GGA-PBEsol gives a neutral Ta vacancy (site 2 of 2) in LaAlTa2O8 (space group Cm) (48-atom cell, from the pure elements) a formation energy E_f of 13.43 eV. HSE06 predicts that a neutral Sn vacancy in Ti2Ir2Sn (space group P4/mbm) (30-atom cell, from the pure elements) (remark: doubtful: it includes the strain energy of another functional's geometry) has a formation energy E_f of 2.74 eV. r²SCAN gives a neutral Sc-on-Ga antisite defect in Sc4Ru2GaSn (space group R-3m) (32-atom cell, from the pure elements) a formation energy E_f of 1.94 eV. r2SCAN+rVV10 predicts that a neutral Te vacancy (site 1 of 6) in Bi2Sb4Se3Te6 (space group P3m1) (45-atom cell, from the pure elements) has a formation energy E_f of 1.69 eV.